layered hexagonal phase of AlN containing beryllium at 8.33% and germanium at 8.33% of the cation sites, constrained to stay flat (unstressed, disorder represented by a single Al₄₀Be₄Ge₄N₄₈ quasirandom cell) was studied in r²SCAN+rVV10, where its average effective coordination number of Al equals 4.5, its average first-shell bond length of Al equals 1.933 Å, its average effective coordination number of Be equals 3.4, its average first-shell bond length of Be equals 1.819 Å, its average effective coordination number of Ge equals 4.4 and its average first-shell bond length of Ge equals 1.900 Å.

rock salt AlN with Be on 12.5% of the cation sites and Ge on 12.5% of the cation sites (stress-free, one quasi-random Al36Be6Ge6N48 cell) was studied in r²SCAN+rVV10, where its average effective coordination number of Al equals 5.9, its average first-shell bond length of Al equals 2.015 Å, its average effective coordination number of Ge equals 5.9, its average first-shell bond length of Ge equals 1.996 Å, its average effective coordination number of Be equals 3.0 and its average first-shell bond length of Be equals 1.766 Å.

rs-AlN with 8.33 cation% B and 8.33 cation% Y (unstressed, disorder represented by a single Al₄₀B₄Y₄N₄₈ quasirandom cell) was studied in r²SCAN+rVV10, where its average effective coordination number of Al equals 5.5, its average first-shell bond length of Al equals 2.025 Å, its average effective coordination number of Y equals 5.8, its average first-shell bond length of Y equals 2.250 Å, its average effective coordination number of B equals 3.0 and its average first-shell bond length of B equals 1.489 Å.

zinc blende AlN co-doped with 8.33% Ga and 8.33% Lu on the cation sites (unstressed, disorder represented by a single Al₄₀Ga₄Lu₄N₄₈ quasirandom cell) was studied in r²SCAN+rVV10, where its average effective coordination number of Al equals 4.0, its average first-shell bond length of Al equals 1.899 Å, its average effective coordination number of Lu equals 4.0, its average first-shell bond length of Lu equals 2.129 Å, its average effective coordination number of Ga equals 4.0 and its average first-shell bond length of Ga equals 1.957 Å.

Within r²SCAN+rVV10, aluminum-doped HfO₂, antipolar orthorhombic phase (Pbca), 12.5% of cation sites doped, 3.12% of oxygen sites vacant as compensation (epitaxially strained to the (001) plane of the polar phase at +2% biaxial strain, in its own lowest-energy orientation, single Hf₂₈Al₄O₆₂ SQS) is found to have an average effective coordination number of Al of 5.1, an average first-shell bond length of Al of 1.942 Å, an average effective coordination number of Hf of 6.5, an average first-shell bond length of Hf of 2.134 Å, an average effective coordination number of O of 3.3 and an average first-shell bond length of O of 2.105 Å.

Within r²SCAN+rVV10, zinc blende AlN with Be on 8.33% of the cation sites and Zr on 8.33% of the cation sites (stress-free, one quasi-random Al40Be4Zr4N48 cell) is found to have an average effective coordination number of Al of 4.0, an average first-shell bond length of Al of 1.893 Å, an average effective coordination number of Zr of 4.0, an average first-shell bond length of Zr of 2.044 Å, an average effective coordination number of Be of 3.9 and an average first-shell bond length of Be of 1.836 Å.

Within r²SCAN+rVV10, zinc blende AlN with Ga on 4.17% of the cation sites and Gd on 4.17% of the cation sites (stress-free, one quasi-random Al44Ga2Gd2N48 cell) is found to have an average effective coordination number of Al of 4.0, an average first-shell bond length of Al of 1.896 Å, an average effective coordination number of Gd of 4.0, an average first-shell bond length of Gd of 2.206 Å, an average effective coordination number of Ga of 4.0 and an average first-shell bond length of Ga of 1.952 Å.

layered hexagonal (held flat) AlN with Ca on 2.08% of the cation sites and O on 2.08% of the anion sites (stress-free, one quasi-random Al47CaN47O cell) was studied in r²SCAN+rVV10, where its average effective coordination number of Al equals 4.6, its average first-shell bond length of Al equals 1.945 Å, its average effective coordination number of Ca equals 5.0, its average first-shell bond length of Ca equals 2.187 Å, its average effective coordination number of N equals 4.6 and its average first-shell bond length of N equals 1.947 Å.

the rock-salt phase of Al₀.₆₇Sc₀.₃₃N containing 8.33 at.% Ti (cation basis) and 8.33 at.% C (anion basis) (unstressed, disorder represented by a single Al₂₈Sc₁₆Ti₄C₄N₄₄ quasirandom cell) was studied in r²SCAN+rVV10, where its average effective coordination number of Al equals 5.8, its average first-shell bond length of Al equals 2.082 Å, its average effective coordination number of Sc equals 5.9, its average first-shell bond length of Sc equals 2.171 Å, its average effective coordination number of Ti equals 5.6 and its average first-shell bond length of Ti equals 2.092 Å.

layered hexagonal (held flat) AlN with Mg on 18.8% of the cation sites and compensating vacancies on 6.25% of the N sites (stress-free, one quasi-random Al39Mg9N45 cell) was studied in r²SCAN+rVV10, where its average effective coordination number of Al equals 4.4, its average first-shell bond length of Al equals 1.940 Å, its average effective coordination number of Mg equals 4.1, its average first-shell bond length of Mg equals 2.041 Å, its average effective coordination number of N equals 4.6 and its average first-shell bond length of N equals 1.953 Å.

Within r²SCAN+rVV10, zinc blende Al0.75Sc0.25N with Mg on 4.17% of the cation sites and Hf on 4.17% of the cation sites (stress-free, one quasi-random Al32Sc12Hf2Mg2N48 cell) is found to have an average effective coordination number of Al of 4.0, an average first-shell bond length of Al of 1.911 Å, an average effective coordination number of Sc of 4.0, an average first-shell bond length of Sc of 2.067 Å, an average effective coordination number of Mg of 4.0 and an average first-shell bond length of Mg of 2.053 Å.

Within r²SCAN+rVV10, Al,Ta-codoped polar orthorhombic ZrO₂ (Pca2₁) with 6.25% Al and 6.25% Ta on the cation sites (epitaxially strained to the (001) plane of the polar phase at 0% biaxial strain, in its own lowest-energy orientation, single Zr₂₈Al₂Ta₂O₆₄ SQS) is found to have an average effective coordination number of Al of 5.7, an average first-shell bond length of Al of 1.960 Å, an average effective coordination number of Zr of 6.6, an average first-shell bond length of Zr of 2.137 Å, an average effective coordination number of Ta of 6.5 and an average first-shell bond length of Ta of 2.036 Å.